## gas-phase dissociative ionization e⁻ + MoCl2(OMe) → MoCl(OMe)⁺ + Cl + 2 e⁻
B2GP-PLYP-D3(BJ)//ωB97X-D3(BJ) results
remark: not checked against measurements
reaction threshold energy from thermochemistry at 0 K: 11.54 eV

## t-HfO2 (110) slab in vacuum (P42/nmc, 6 cation layers), reference cell for hkl: 3.6 × 3.6 × 5.2 Å, adsorbate loading per face: 1 HCl per 26 Å²
r2SCAN on r2SCAN+rVV10 geometries results
remark: not checked against measurements; the film left that phase as it relaxed, and what it became depends on the search; the bare film was held to its symmetry
binding energy per adsorbed HCl relative to the pristine film (negative for favorable binding): -3.069 eV

## HNEt2 adsorbed on bare Cu(111), associative (non-dissociative) adsorption at 1.14 nm⁻²
vdW-DF2 results
remark: the same calculation in r2SCAN+rVV10 missed its lab check
adsorption energy, defined as E(adsorbate/surface) − E(surface) − E(free adsorbate): -0.64 eV

## amorphous Si2N2O slab bearing NH2 (1.7 nm⁻²), OH (3.4 nm⁻²) and NH (3.4 nm⁻²), reaction O-H* + HfCp(NMe2)3 → O-Hf(C5H5)(NMe2)2* + HNMe2 (HfCp(NMe2)3 = (cyclopentadienyl)tris(dimethylamido)hafnium), simulation cell cross-section 1.18 nm²
r2SCAN+rVV10 results
remark: one patch of a glass that a learned potential made; the slab has a lower form
H–N separation at the saddle point for the bond that forms: 1.23 Å
Hf–O separation at the saddle point for the bond that forms: 3.40 Å
O–H separation at the saddle point for the bond that breaks: 1.27 Å
Hf–N separation at the saddle point for the bond that breaks: 2.19 Å
lower bound on ν_imag of the transition state: 421 cm^-1
zero-point correction to the TS energy referenced to the separated reactants: -0.01 eV

## wurtzite ZnO with Be on 8.33% of the cation sites, (0001) film at -2% biaxial strain, one quasi-random Zn44Be4O48 cell
r²SCAN results
remark: not checked against measurements
piezoelectrically stiffened longitudinal sound velocity along the c axis: 7.02 km/s

## w-AlN with 25% of the cation sites occupied by Mg and 25% by Hf (dopants in every other c-plane only), variable-cell relaxation to zero stress, Al24Mg12Hf12N48 supercell
HSE results
remark: not checked against measurements
a lattice parameter: 3.301 Å
c-axis lattice parameter: 5.134 Å

## SiHMe3 adsorbed on bare monoclinic ZrO2(-111), associative (non-dissociative) adsorption at 0.75 nm⁻²
r2SCAN+rVV10 results
remark: at best metastable, as a reacted form is lower in r2SCAN+rVV10
shortest H-Zr bond length between adsorbate and surface: 2.21 Å
largest change in silicon-hydrogen bond length on adsorption: 0.021 Å
largest change in silicon-carbon bond length on adsorption: -0.012 Å

## wurtzite BeO, Ti dopant on a Be site (Ti_Be)
HSE results
r_min(Ti–O), charge state q = +2: 1.79 Å
Ti dopant offset from the lattice site at q = +2: 0.13 Å
r_min(Ti–O), charge state q = +1: 1.83 Å
Ti dopant offset from the lattice site at q = +1: 0.22 Å
r_min(Ti–O), charge state q = 0: 1.95 Å
Ti dopant offset from the lattice site at q = 0: 0.20 Å

## amorphous form of InGaZnO4, Zn atom (bonded to 4 O; 3.74 Å from the defect) at an O vacancy holding one H (charge +1; as H on metal; the missing O was bonded to 1 Ga and 2 Zn; nearest metals Zn at 1.9 Å, Zn at 2.1 Å, Ga at 2.1 Å, Zn at 2.8 Å and In at 3.3 Å)
HSE06 on r2SCAN geometries results
remark: such values missed their lab check; a learned potential made the glass; includes a lasting rearrangement of the glass
zinc-67 quadrupolar coupling C_Q: -21.0 MHz

## otherwise hydrogen-terminated Si(110) surface, band of the antisymmetric Si-H stretch of SiH3 bonded to Si (2 modes per cell) at the reacting site before the step Si2H5* → SiH* + SiH4(g) (at two bonded surface atoms (Si-Si2H5 and Si-H)), supercell cross-section 1.3 nm²
GGA-PBEsol results
remark: not checked against measurements
integrated IR absorption intensity per cell, polarised along the surface normal: 25 km/mol

## RuAl(110)/FE-Hf0.5Zr0.5O2(001) (Pca2_1)/RuAl(110) junction at zero bias (short circuit), 6-cation-layer film, cation-ordered, RuAl electrodes (CsCl structure) strained to the film's lattice, monodomain, sharp interfaces, polarization referenced to the cubic fluorite phase
PBEsol on r2SCAN+rVV10 geometries results
remark: not checked against measurements; the film is so thin that its interfaces distort its middle
E_z in the film (+z along the out-of-plane polarization): -0.7 MV/cm

## monoclinic HfZrO4 [Pc, No. 7], Si–O complex (Si_Hf–O_i), polar orthorhombic phase, Hf and Zr in alternate (001) planes, charge 0, atom: Si with 6 O at 1.74 to 1.89 Å, part of the defect
HSE06 ΔSCF on r2SCAN geometries results
remark: such values missed their lab check; the frozen core may make Si's shifts 10 to 20% too large
Si 2p core-level shift with respect to Si_Hf in the 0 charge state: -0.19 eV

## surface decomposition of AlH2Cl* to AlH2* + Cl* on the Al termination of RuAl(100)
harmonic transition-state theory on r2SCAN+rVV10//rev-vdW-DF2 results
remark: the same calculation in rev-vdW-DF2 missed its lab check on barriers
log₁₀ of the forward rate constant k_f (s⁻¹) at 200 °C: 4.2
log₁₀ of the forward rate constant k_f (s⁻¹) at 300 °C: 5.7
log₁₀ of the forward rate constant k_f (s⁻¹) at 400 °C: 6.7
log10 of the reverse rate coefficient in s⁻¹ per surface site at 300 °C, for unit coverages of the reacting species: 9.4
log10 of the reactive sticking coefficient at 300 °C: 0.0

## hydrogen-passivated silicon (001) 2×1 surface at −3.0% strain parallel to the surface, neutral As atom on Si's site, periodic surface cell, 2.22 nm²
r2SCAN+rVV10 results
⟨d(As–host)⟩ for the bonds of As in the top atomic layer: 2.40 Å
mean As–host bond length d_avg at a site in the second atomic layer: 2.38 Å
mean length of the As atom's bonds to the host (in the third atomic layer (between the dimer rows)): 2.41 Å
mean length of the As atom's bonds to the host (in the third atomic layer (under a dimer row)): 2.38 Å
mean length of the As atom's bonds to the host (in the fourth atomic layer (between the dimer rows)): 2.41 Å
mean length of the As atom's bonds to the host (in the fourth atomic layer (under a dimer row)): 2.37 Å

## alpha-quartz SiO2 [P3221], Ir on Si's site, charge +2, spin 1/2, about C2 symmetry, nucleus: O with 2 Si at 1.58 to 1.63 Å, 3.89 Å from the atom with the most spin, mean of 2 alike
HSE results
principal component of A(¹⁷O) with the smallest absolute value: 0.68 MHz
intermediate-magnitude principal value of the ¹⁷O hyperfine tensor: 0.75 MHz
principal component of A(¹⁷O) with the largest absolute value: -2.00 MHz
core contribution to the ¹⁷O Fermi contact term: 0.64 MHz

## the aqueous cleavage of the Si-N bond of Si(NH2)3-N(CH3)SiH3 (a cluster model of SiCN) by HF, 3 further explicit waters, etchant at 1 mol/L, associative path
LC-ωPBE-D3(BJ)/SMD//B3LYP-D4 results
remark: this method missed its lab check; probably overstates the barrier, as another protonated group would leave first; ωB97M-V's Si-N barriers are far below those from measured etch rates
ΔG‡ at 25 °C (maximum rise in G from the reactants or any prior minimum): 41.7 kJ mol⁻¹
log10(k_Eyring/s⁻¹) per bond at 25 °C with 1 mol/L etchant: 5.5